DFT results

| crystal | space group | case | functional | result |
|---|---|---|---|---|
| Ti3MnPt12 | P4/mmm | - | DFT (PBEsol) | density of electronic states g(E) within roughly 0.4 eV on either side of the Fermi level 0.504 states/eV per atom; spin polarization around the Fermi energy 14.73 %; largest local magnetic moment (spin contribution) 3.980 μB |
| Sn₂CuPd | No. 164 | neutral Cu-on-Pd antisite defect, 36-atom supercell | hybrid DFT (HSE06) | density of electronic states g(E) within roughly 0.4 eV on either side of the Fermi level 0.286 states/eV per atom |